compound & case & method & remark & result \\
\hline
bare Cu(111) & ordered monolayer of the sulfonic acid C12H26O3S (R-SO3H → RSO3* + ½ H2, R = dodecyl), 5.21 molecules per nm², 2 per cell & optB88-vdW on rev-vdW-DF2 geometries & not checked against measurements; noisy by about 0.05 eV & work function of the bare surface 5.09 eV \\
palladium film strained to the in-plane lattice constant of bare TiC(100) & - & r2SCAN+rVV10 & this method missed its lab check on wetting & mean adatom binding energy in the first ML, gas-phase atom reference (positive = bound) 4.22 eV \\
wurtzite Al0.75Sc0.25N with Ga on 16.7% of the cation sites & (0001) film at 0% biaxial strain, one quasi-random Al28Sc12Ga8N48 cell, single domain & PBEsol & not checked against measurements & piezoelectric constant e$_{33}$ 2.09 C/m²; piezoelectric constant e$_{31}$ -0.69 C/m²; piezoelectric constant e$_{15}$ -0.29 C/m²; piezoelectric modulus e$_{31}$,f of a laterally clamped film -1.77 C/m² \\
one As atom in Mo(111) (substitutional site, top surface layer) & - & BEEF-vdW on rescaled rev-vdW-DF2 geometries & the same calculation in rev-vdW-DF2 missed its lab check on pure metals & substitutional incorporation energy (As source: gaseous AsH$_{3}$ minus 3/2 H$_{2}$, Mo sink: crystalline Mo) -2.86 eV; energy of segregation from the corresponding site 5.2 Å deep to this site (negative if favorable) -2.87 eV \\
Si dangling bond (backed by two Si and one O) near the interface of SiO2 on Si(001) under 1.5% biaxial tension & 0.8 Å into the Si from interface 2 & TASK & one site in one model; the same calculation in HSE06 failed its lab check & Fermi energy relative to the Si VBM at which charge states +1 and 0 are equally stable 0.21 eV \\
SiCl3N(CH3)2 adsorbed on Si/Ti-terminated C54-TiSi2(131) (axes a < b < c) & - & detailed balance with unit sticking on optB88-vdW//rev-vdW-DF2 & the same calculation in rev-vdW-DF2 missed its lab check on binding energies & base-10 logarithm of the desorption rate constant in s⁻¹ at 200 °C 5.3; base-10 logarithm of the desorption rate constant in s⁻¹ at 300 °C 7.5; base-10 logarithm of the desorption rate constant in s⁻¹ at 400 °C 9.1 \\
C diffusion into the Co/Si-terminated CoSi$_{2}$(110) surface & 1.2 C atoms/nm², from its most stable site up to 2.15 Å deep to that 2.15 to 4.3 Å deep & r2SCAN+rVV10 on rescaled rev-vdW-DF2 geometries & not checked against measurements; a lower route may have been missed & ZPE-uncorrected overall barrier 1.59 eV \\
reactant complex of the gas-phase protolysis Al(N(CH3)2)3 + HCOOH → Al(N(CH3)2)2(HCOO) + HN(CH3)2 & singlet & PW6B95-D3(BJ)//ωB97X-D3(BJ) & not checked against measurements & enthalpy minus the summed enthalpies of the isolated reactants, all at 298 K -29.5 kJ/mol \\
Hf$_{0.5}$Zr$_{0.5}$O$_{2}$ in the tetragonal P42/nmc structure with Ba replacing 3.12% of the cations, charge-balanced by vacancies on 1.56% of the O sites & clamped to the polar phase's (001) plane at 0% biaxial strain, in its own lowest orientation, one quasi-random Zr16Hf15BaO63 cell & PBEsol & not checked against measurements; the tetragonal cell is distorted, and is tetragonal only on average & mean electronic dielectric constant 5.30 \\
thermal ALD cycle IrCl(CO)$_{3}$/purge/O$_{2}$/purge/CH$_{3}$OH/purge for Ir growth on Ir(111) & doses: 10 Pa for 2 s then 100 Pa for 10 s then 100 Pa for 10 s, with 5 s purges & a mean-field microkinetic model on optB88-vdW//rev-vdW-DF2 (worse than guessing on published processes) & this model missed its lab check; the model has no sink for the precursor's carbon, so any that stays limits growth; unlimited, CVD-like growth from an endless supply of gas, with solid C favoured; the outcome rests on a by-product's vapour pressure, which is very unsure & net Ir atom uptake per ALD cycle at 400 °C 970 atoms/nm² \\
neutral He atom interacting with a neutral Cu atom in vacuum & lowest electronic state found, relative to the separate atoms & scalar-relativistic PBE0 & not checked against measurements & two-body interaction energy at 0.25 Å separation 773.9 eV; two-body interaction energy at 0.3 Å separation 497.6 eV; two-body interaction energy at 0.35 Å separation 333.1 eV; two-body interaction energy at 0.4 Å separation 231.4 eV; two-body interaction energy at 0.45 Å separation 166.1 eV; two-body interaction energy at 0.5 Å separation 122.5 eV \\
gaseous WS2 & name: tungsten disulfide & r2SCAN-D4//ωB97X-D3(BJ) & not checked against measurements; a ground state's spin is unsure & IP_vert 8.23 eV; adiabatic IP 8.09 eV; E(neutral) − E(anion) with both at the neutral equilibrium geometry 2.14 eV; electron affinity E(optimized neutral) − E(optimized anion) 2.41 eV \\
gas-phase dissociative ionization e⁻ + GeCl2(NHMe2) → GeCl2⁺ + HNMe2 + 2 e⁻ & - & PBE0-D3(BJ)//ωB97X-D3(BJ) & not checked against measurements & 0 K thermochemical threshold energy 11.20 eV \\
the aqueous cleavage of the Si-O bond of C6H18O3Si3 (SMILES C[Si]1(C)O[Si](C)(C)[O:2][Si:1](C)(C)O1, between its mapped atoms) by OH⁻ & 3 further explicit waters, etchant at 1 mol/L, associative path & ωB97M-V/SMD//B3LYP-D4 & this method missed its lab check & contribution of the gas-phase electronic energy to Δ‡G at T = 25 °C -60.1 kJ/mol; continuum solvation component of the Gibbs free energy barrier at 25 °C 56.4 kJ/mol; ZPE correction to the activation free energy at 25 °C 10.3 kJ/mol; thermal enthalpy contribution to the Gibbs free energy of activation at 25 °C -2.2 kJ/mol; ΔG‡ − ΔH‡ at 25 °C (entropic term, −TΔS‡) 60.4 kJ/mol \\
w-GaN:In with In at 33.3% of cation sites & (0001) film at -2% biaxial strain, one quasi-random Ga32In16N48 cell & HSE06 on r2SCAN+rVV10 geometries & this method missed its lab check & calculated band gap (counting any defect levels) 2.14 eV \\
interface joining the (111) face of fcc copper to the (001) face of CrB-type ZrAl & listed from the bottom up, matched at 20:6 surface cells, strained by up to 1.1%, each crystal's close-packed rows turned from the last one's by 2° & r2SCAN + Landauer transport & this method missed its lab check on sharp joins of pure metals; an idealized interface & area-specific resistance 2.26 fΩ m²; R̄ (incident from bottom Cu) 77.1 %; averaged electron reflection probability from the overlying ZrAl side 38.4 %; G/A (Landauer) 0.2551 ×10¹⁵ S/m² \\
a-SiO$_{2}$ with 4.1 Si-CH$_{3}$ groups/nm² & etch step (*O)3Si(CH3) + HF(g) + HF(g) → (*O)2SiF(CH3) + *OH + HF(g) (HF breaking the Si-O back bond, with a second HF as the proton's relay), at the Si that starts bonded to O at 1.61, O at 1.64, O at 1.66 and C at 1.84 Å, whose 1.66 Å bond breaks, 1.45 nm² cell & r2SCAN+rVV10 & not checked against measurements; one patch of a glass that a learned potential made; one site of one small amorphous model & total binding energy of the two coadsorbed reactants relative to the free molecules and surface (negative if bound) -0.99 eV; ΔE$_{r}$ for the most favorable site identified (isolated reactants → isolated products) -1.87 eV \\
amorphous In-Ga-Zn-O (In:Ga:Zn = 1:3:6) & O atom (bonded to 1 Ga and 2 Zn; 3.84 Å from the defect) at an O vacancy (charge +2; the missing O was bonded to 1 Ga and 2 Zn; nearest metals Zn at 1.9 Å, Ga at 2.4 Å, Zn at 2.5 Å, Ga at 2.8 Å and Zn at 3.6 Å) & r²SCAN & such values missed their lab check; a learned potential made the glass & C_Q(¹⁷O) 4.54 MHz; η$_{Q}$ 0.73 \\
Si-N bond-breaking reaction in wet etching of silicon nitride by aqueous F⁻ (cluster model SiF$_{3}$-NHSiH$_{3}$) & 3 further explicit waters, etchant at 1 mol/L, associative path & PBE0-D3(BJ)/SMD//B3LYP-D4 & this method missed its lab check; in ωB97M-V/SMD it lies below a neighboring minimum, so is no barrier from that side; the vibrations don't confirm a saddle & free energy of the Si–F bond-forming transition state TS1 relative to the isolated reactants at 25 °C 21.3 kJ/mol \\
gas-phase dissociation TaCl3(NMe2) → TaCl3 + NMe2 & - & B2GP-PLYP-D3(BJ)//ωB97X-D3(BJ) & not checked against measurements; a ground state's spin is unsure & BDE(0 K) 3.95 eV \\
gaseous SeMe(tBu) & - & PBE0-D3(BJ) & - & dipole moment of the molecule, μ 1.55 D; energy of the highest-lying occupied molecular orbital -5.94 eV; calculated HOMO–LUMO gap 5.69 eV; zero-point energy (ZPE) 417.5 kJ/mol; entropy at 298 K and standard pressure 382 J/(mol K); wavenumber of the strongest IR-active mode in the harmonic approximation 3109 cm-1 \\
rock-salt Al$_{0.75}$Sc$_{0.25}$N doped with 4.17 at.% Gd (cation basis) & stress-free, one quasi-random Al34Sc12Gd2N48 cell & PBEsol & the same calculation in r2SCAN+rVV10 missed its lab check & E − E$_{wz}$ 129.8 meV per formula unit \\
gas-phase dissociative electron attachment e⁻ + Ir(acac)(cod) → Ir(acac)⁻ + cod & acac: acetylacetonato, cod: 1,5-cyclooctadiene & B2GP-PLYP-D3(BJ)//ωB97X-D3(BJ) & not checked against measurements; a ground state's spin is unsure & 0 K thermochemical threshold energy 4.85 eV \\
gaseous Nb(OMe)2⁻ & triplet, anion of: dimethoxoniobium & r2SCAN-D4//ωB97X-D3(BJ) & the singlet is spin-contaminated, so the true gap is probably about twice this & singlet–triplet electronic energy gap (E$_{S}$ − E$_{T}$) 0.07 eV \\
EtOH adsorbed on GaN(0001), with OH on three in four of the top Ga atoms and H2O on the rest & coverage 0.95 per nm², intact & ωB97M-V//r2SCAN+rVV10 & not checked against measurements; the slab has an unscreened polarization field; the surface is metastable, as it has a lower form & E$_{ad}$ (negative values indicate attraction to the surface) -0.69 eV \\
the aqueous conversion of [Ge(C3H2O4)2(H2O)2] (octahedral, singlet, ligand bound by 4 carboxyl O) to [Ge(C3H3O4)2(OH)2(H2O)] (trigonal bipyramidal, singlet, ligand bound by 2 carboxyl O, protonated at carboxyl O ×2) & balanced by liquid water; ligand, in any protonation state: malonate & PBE0-D3(BJ)/SMD//B3LYP-D4 with no outer waters & not checked against measurements & Gibbs energy change under standard-state conditions at 25 °C 17.5 kJ/mol \\
non-crystalline HfO$_{2}$ with 6.7 surface OH groups per square nanometer & full inhibitor layer of diethyl disulfide (bound by Et2S2 → Et2S2*), 1.19 nm² cell, 0.8 molecules per nm² & transition-state theory on HSE06-D3(BJ)//r2SCAN+rVV10 & r2SCAN+rVV10 missed its lab check on layers' densities and losses; one more molecule would fit; one patch of a glass that a learned potential made; this layer may not form & log10(k$_{des}$/s⁻¹) for molecular desorption at 150 °C 1.1; log10(k$_{des}$/s⁻¹) for molecular desorption at 250 °C 4.2; log10(k$_{des}$/s⁻¹) for molecular desorption at 350 °C 6.3; log10(k$_{des}$/s⁻¹) for molecular desorption at 450 °C 7.8 \\
Hf$_{0.5}$Zr$_{0.5}$O$_{2}$ in the tetragonal P42/nmc phase with 6.25% silicon substitution on the cation sublattice & clamped to the polar phase's (111) plane at +2% biaxial strain, in its own lowest orientation, one quasi-random Hf15Zr15Si2O64 cell & r2SCAN+rVV10 & the tetragonal cell is distorted, and is tetragonal only on average & mean Z* of Si 3.80 e; mean Z* of Hf 5.21 e; mean Z* of Zr 5.32 e; mean Z* of O -2.59 e \\
amorphous In-Ga-Zn oxide (In:Ga:Zn = 2:1:2) & O atom (bonded to 1 In, 2 Ga and 1 Zn; 2.99 Å from the defect) at an O vacancy (charge +2; the missing O was bonded to 2 Ga and 1 Zn; nearest metals Zn at 2.1 Å, Ga at 2.3 Å, Ga at 2.8 Å, Zn at 3.1 Å and In at 3.1 Å) & HSE06 on r2SCAN geometries & such values missed their lab check; a learned potential made the glass & C_Q(¹⁷O) -2.54 MHz \\
O_i near the a-HfO$_{2}$/a-SiO$_{2}$ interface & 0.7 Å into the amorphous SiO2 from interface 2, bonded to 1 Hf + 1 Si at charge 0, bonded to 2 Hf + 1 Si at charge -2 & TASK & one site in one model; shallow levels aren't counted; the defect moves or rebonds away from this site; its depth differs with its charge & most stable defect charge state with the Fermi energy at the amorphous HfO$_{2}$ valence-band edge 0.00 e; stable charge q with the Fermi energy at the amorphous HfO$_{2}$ conduction-band edge -2 e \\
Rh atom dissolved interstitially in amorphous Cu$_{50}$Ta$_{50}$ & relaxed from the largest voids, mean over sites & RPBE on r2SCAN geometries & not checked against measurements; a learned potential made the glass & E$_{sol}$ vs. bulk Rh -0.38 eV; dissolution energy at the saddle point of the lowest-barrier hop, relative to bulk Rh 0.67 eV \\
isolated Ru(ads) on biaxially strained Rh(111) (ε = −1.5%, compressive) & - & r2SCAN+rVV10 & not checked against measurements; the slab's magnetism may be an artefact & hopping barrier along the easiest diffusion direction 0.136 eV \\